Calculated properties

According to HISS, substitutional Sn on an Zn site near the amorphous Al2O3/amorphous InGaZn4O7 interface (2.7 Å into the amorphous InGaZn4O7 from interface 2, at a site bonded to 4 O, Fermi level at the VBM of amorphous InGaZn4O7, against grey Sn and hcp Zn) (remark: one site in one model; a hybrid's energy for a metal is a doubtful reference; not checked against measurements) has a formation energy (charge +2) of -4.34 eV and a formation energy (charge +1) of -0.55 eV.

According to optB88-vdW//rev-vdW-DF2, Ir(CH2CHCHCH2)Cp adsorbed on Ir(211) precovered with 7.7 NH per nm² (slab area 1.82 × 10⁻¹⁴ cm² per cell) (remark: the same calculation in rev-vdW-DF2 missed its lab check on clean surfaces) has a formation energy (against Ir(CH2CHCHCH2)Cp(g)) of -1.97 eV and a change in adsorption energy from the clean surface (positive if weaker) of 2.32 eV.

According to HSE06, interstitial H near the Al2O3/Si(001) interface (0.8 Å into the amorphous Al2O3 from interface 2, the lower (001) face of Si against Al2O3, bonded to 1 O at charge +1, bonded to 1 Si at charge -1, Fermi level at the VBM of Si, against H2 molecules) (remark: one site in one model; not checked against measurements) has a formation energy (charge +1) of 0.06 eV.

According to r2SCAN, a Si vacancy near the Si3N4/Si(001) interface (Si region, 3.8 Å from interface no. 1, 4 Si in the site's first coordination shell, εF at the Si valence band top, atoms exchanged with elemental Si) (remark: one site in one model; includes a wider rearrangement of the stack; not checked against measurements) has a formation energy (charge +2) of 3.12 eV.

At the r2SCAN level, near-interfacial V_O in an amorphous La2O3/HfO2 bilayer, both layers amorphous (1.3 Å from interface 1 in a-HfO2, coordinated by 3 Hf and 1 La, EF at the a-La2O3 VBM, chemical potential referenced to O2 molecules) (remark: one site in one model; not checked against measurements) shows a formation energy (charge 0) of 6.72 eV and a formation energy (charge -1) of 10.19 eV.

According to r2SCAN, interstitial O near the interface of amorphous Al2O3 on amorphous InGa3Zn2O8 (0.2 Å into the amorphous InGa3Zn2O8 from interface 1, bonded to 1 O at charge +2, bonded to 2 Ga + 2 Zn at charge -2, Fermi level at the VBM of amorphous InGa3Zn2O8, against O2 molecules) (remark: one site in one model; includes a wider rearrangement of the stack; not checked against measurements) has a formation energy (charge +2) of -0.06 eV and a formation energy (charge +1) of 0.22 eV.

At the RPBE//rev-vdW-DF2 level, Ni(CH3N(CH2)CH2CH2N(CH3)CH3)Cl2 adsorbed on Al-terminated Ni2Al3(10-11) (remark: the same calculation in rev-vdW-DF2 missed its lab check) shows a formation energy (against Ni(s), CH4(g), NH3(g), HCl(g) and H2(g)) of 3.94 eV.

According to DD-PBE0, O_i defect in amorphous In-Ga-Zn oxide, cation ratio In:Ga:Zn = 4:1:1 (site hosting a peroxide (O–O) dimer at q = 0, O neighbours In at 2.15, 2.37 Å and O neighbours In at 2.15, 2.28, 2.38 Å, n-type limit with EF at the CBM, O chemical potential from ½O2) (remark: a learned potential made the glass; not checked against measurements, and a related check on crystals missed; a single hole may be bound too weakly; one site in one model; includes a lasting rearrangement of the glass) has a formation energy (charge -1) of -0.03 eV.

According to r²SCAN+rVV10, Mo on Al's site near the interface of amorphous Al2O3 on monolayer MoS2 (2.9 Å into the amorphous Al2O3 from interface 1, at a site bonded to 4 O, Fermi level at the VBM of monolayer MoS2, against bcc Mo and fcc Al) (remark: one site in one model; not converged with the cell's size; not checked against measurements) has a formation energy (charge +1) of 3.10 eV.

At the RPBE//rev-vdW-DF2 level, CH3O adsorbed on Mo(321) precovered with 1.2 C6H6 per nm² (1.67 nm² cell) (remark: the same calculation in rev-vdW-DF2 missed its lab check on clean surfaces) shows a formation energy (against CH4(g), H2O(g) and H2(g)) of -0.10 eV.

At the RPBE//rev-vdW-DF2 level, H atom adsorbed on Rh(211) at a H precoverage of 10.1 nm⁻² (slab area 1.78 × 10⁻¹⁴ cm² per cell) (remark: the same calculation in rev-vdW-DF2 missed its lab check on clean surfaces) shows a formation energy (against H2(g)) of -0.25 eV.

According to optB88-vdW//rev-vdW-DF2, atomic P adsorbate/Pt(111) system (remark: the same calculation in rev-vdW-DF2 missed its lab check) has a formation energy (against PH3(g) and H2(g)) of -2.27 eV.

At the optB88-vdW//rev-vdW-DF2 level, SiHCl2 on iPr-dad-precovered Co/Si-terminated CoSi(100) (0.6 iPr-dad/nm²) (1.56 nm² cell, iPr-dad: 1,4-diisopropyl-1,4-diazabutadiene) (remark: the same calculation in rev-vdW-DF2 missed its lab check on clean surfaces) shows a formation energy (against HCl(g), SiH4(g) and H2(g)) of -3.14 eV.

At the RPBE//rev-vdW-DF2 level, OH adsorbed on Al/Cu-terminated θ-CuAl2(101) (remark: the same calculation in rev-vdW-DF2 missed its lab check) shows a formation energy (against H2O(g) and H2(g)) of -0.86 eV.

At the optB88-vdW//rev-vdW-DF2 level, Si(CH3)2(OC(CF3)(CHC(CF3)(O)))* on Cu(111) (remark: the same calculation in rev-vdW-DF2 missed its lab check) shows a formation energy (against CH4(g), SiH4(g), H2O(g), HF(g) and H2(g)) of 8.53 eV.

At the HSE06 level, a-Ga-Zn-O (Ga:Zn = 1:2) containing an O_i defect (at a site where it rests at charge 0 as a peroxide ion, with O bonded to Zn at 1.97 Å, Ga at 2.21 Å, Zn at 2.24 Å, and O bonded to Zn at 1.93 Å, Zn at 2.00 Å, Fermi level at the conduction band minimum, against ½O2) (remark: a learned potential made the glass; not checked against measurements, and a related check on crystals missed; one site in one model; includes a lasting rearrangement of the glass) shows a formation energy (charge -2) of -2.08 eV.